| crystal | symmetry | system | theory | remark | result |
|---|---|---|---|---|---|
| CoPt₅ | P-62m, hexagonal | (10-10) surface plane, 16.4 Å thick film | r²SCAN | - | mean nearest-neighbour (NN) spacing 2.658 angstrom; z_max − z_min of the slab's atomic positions 14.91 angstrom; minimum interatomic distance 2.541 angstrom |
| PtSi | - | (101) film, about 8 Å thick | GGA-PBEsol | - | DOS near EF (about ±0.2 eV) 0.482 states/eV per atom |
| PdBr₂ | P4₂/mnm, tetragonal | Se replacing Br, Se doping level: 12.5% | rev-vdW-DF2 | - | DOS near EF (about ±0.4 eV) 0.576 states/eV per atom |
| K2Al2Se3S | P1 | - | LDA | doubtful: it includes the strain energy of another functional's geometry | formation energy from the elements -1.16 eV atom⁻¹ |